Simulation summary

Calculations on the etch step (*O)3SiF + Cl2(g) → (*O)2SiClF + *OCl (Cl2 breaking the Si-O back bond) on amorphous SiO2 with 4.1 F per nm² (at a site where one Si atom starts bonded to F at 1.56, O at 1.61, O at 1.62, O at 1.63 Å, 1.45 nm² cell) with RPBE//r²SCAN+rVV10 (remark: not checked against measurements; one patch of a glass that a learned potential made; one site of one small amorphous model; the surface is metastable, as it has a lower form) yield an adsorption energy before reaction (negative if bound) of 0.38 eV, a reaction energy (from the separated reactants to the product) of 0.37 eV and a reaction energy (from the separated reactants to the product, at the best site found) of 0.31 eV. Calculations on the etch step CH3Cl(g) → CH3 (on 1 Si) + Cl (on 1 Si) (CH3Cl breaking its C-Cl bond) on clean Si(111)-(2×2) adatom–rest-atom surface (1.54 nm² cell) with RPBE//r²SCAN+rVV10 (remark: not checked against measurements) yield an adsorption energy before reaction (negative if bound) of 0.12 eV and a reaction energy (from the separated reactants to the product) of -2.76 eV.